First-principles data

When MoO3 (Pnma) is measured, the refractive index is 2.3 and the electronic permittivity is 5.7. MoO$_3$ (molybdenum trioxide) (Pc) was studied in r²SCAN+rVV10 shifted to the HSE06 gap, where its refractive index in the long-wavelength limit equals 2.39, its ion-clamped dielectric constant equals 5.73, its refractive index at 589 nm equals 2.51, its long-wavelength birefringence equals 0.302, its optical birefringence at 589 nm equals 0.349 and its Abbe number V$_d$ equals 16.

Zr2B (R3m) was studied in r2SCAN, where its E$_{form}$ equals -0.48 eV/atom.

PtSn2Bi2Se2 (C2/m) was studied in r²SCAN+rVV10, where its reflectance (λ = 450 nm) equals 59 %, its reflectance (λ = 550 nm) equals 55 %, its reflectance (λ = 633 nm) equals 54 % and its reflectance (λ = 650 nm) equals 53 %.

La5RuGa2 (Pbam) was studied in r2SCAN, where its bulk elastic modulus equals 47 GPa.